Simulation summary

compound & system & method & remark & result \\
\hline
HfO2 on SiO2/Si(110) & Si atom (bonded to 4 O at 1.58 to 1.68 Å; 2.8 Å from the defect's centre; 1.5 Å into the amorphous SiO2 from the SiO2/HfO2 interface nearest the channel's upper face) at an O vacancy (charge +2; 0.6 Å into the amorphous SiO2 from the SiO2/HfO2 interface nearest the channel's upper face) in a stack & HSE06 ΔSCF & atoms' shifts narrowly missed their lab check; one small model of the interface; includes a wider rearrangement of the stack; the frozen core made Si's shifts 12% too large in test molecules & Si 2p core-level shift relative to the same atom in the defect-free structure 1.16 eV \\
ZrI4 adsorbed on Al-terminated D023-ZrAl3(110) & - & RPBE//rev-vdW-DF2 & the same calculation in rev-vdW-DF2 missed its lab check & binding energy to the surface (negative if bound) -1.27 eV; formation energy w.r.t. Zr(s) + HI(g) + H2(g) -6.34 eV \\
β-phase Si3N4 (0001) surface with areal densities of 6.0 NH2/nm² and 6.0 NH/nm² & band of the N-C stretch of CH2 bonded to C and N (mixed with the rock of CH3 bonded to C; C-C stretch of CH3 bonded to C; one mode per cell) at the reacting site after the step N-Hf(NH2)(NEtMe)2* + NH3 → N-Hf(NH2)2(NEtMe)* + HNEtMe (earlier: Hf(NEtMe)4 binds at N-H and loses NEtMe as HNEtMe, then NH3 replaces the grafted group's NEtMe with NH2, releasing HNEtMe), 1.5 nm² cell & DFT (PBEsol) & the product may have lower forms & mean internuclear distance r of the bonds taking part in the stretch 1.446 angstrom \\
the reaction H2* → 2 H* on Mo(321) precovered with 9.0 CO per nm² & 1.11 nm² cell & rev-vdW-DF2 & the layer has a lower arrangement that the search missed; the search may have missed a lower arrangement of the layer & breaking H–H bond length in the transition state 1.22 angstrom; magnitude of the imaginary vibrational wavenumber at the saddle point, slab kept rigid 815 cm^-1; q_Bader(ads) at the TS -0.32 e; ZPE correction to the forward barrier -0.10 eV \\
clean MgO(100) surface with an adsorbed Nb_4 cluster & lowest form found, unreacted with the surface & rev-vdW-DF2 & the same calculation in r2SCAN+rVV10 missed its lab check; the program warned about an electronic state & E_bind per atom, free-atom reference (positive = stable) 4.70 eV \\
the reaction Ir(C2H4)2(acac)* → Ir(C2H4)2* + acac* on Ir(211) precovered with 6.6 CH3 per nm² & 1.82 nm² cell, acac: acetylacetonate & RPBE//rev-vdW-DF2 & the barrier may be far too high, as the path may not begin at the reactant's lowest pose; any barrier to entering the layer is left out; DFT didn't follow the whole path & transition-state energy referenced to the vapor-phase reactant 4.01 eV \\
alpha-aluminum oxide & calcium–vacancy complex (Ca_Al–V_Al), charge -3, spin 1/2, about C1 symmetry, nucleus: Al with 6 O at 1.83 to 1.97 Å, part of the defect, 3.7 Å from the atom with the most spin & r2SCAN on HSE06 geometries & - & ²⁷Al CQ -6.58 MHz; Voronoi spin population of the atom 0.000 electrons \\
bare RuAl(110) & ordered monolayer of the carboxylic acid C5H10O2 (R-COOH → RCOO* + ½ H2, R = butyl), 5.32 molecules per nm², 2 per cell & BEEF-vdW on rev-vdW-DF2 geometries & not checked against measurements; r2SCAN+rVV10's magnetism here may be an artefact & reaction energy per molecule relative to the uncoated surface and gas-phase molecules (negative = favorable) -1.18 eV; work function of the unfunctionalized surface 4.91 eV \\